monoclinic ZrO2 in P21/c, Mn on Zr's site, charge 0, spin 3/2, about C1 symmetry | DD-PBE0 on HSE06 geometries | integrated spin density summed over all Mn sites: 3.03 electrons | integrated spin density summed over all O sites: -0.06 electrons | integrated spin density summed over all Zr sites: 0.03 electrons
rutile SnO₂, Mn-for-Sn substitution, charge -1, S = 2, approximately C2h symmetry | PBEsol on HSE06 geometries | integrated spin density summed over all Mn sites: 3.57 electrons | integrated spin density summed over all O sites: 0.33 electrons | integrated spin density summed over all Sn sites: 0.10 electrons